Simulation summary

bare Ir(111), surface Ir atom (bonded to 9 Ir, and to B of the adsorbate; 0.1 Å above the adsorbate-free surface's top heavy atom) beside reacted BH3 (split into BH (on Ir) and 2 × H (on Ir)), coverage 0.98 per nm²
functional: PBEsol ΔSCF on r²SCAN+rVV10 geometries
remark: its lab check passed, but had no case like this; other products may be lower
Ir 4f7/2 binding energy (referenced to the Fermi level, calibrated to one measured line): 60.40 eV
Ir 4f7/2 relative binding energy (substrate line set to zero): -0.41 eV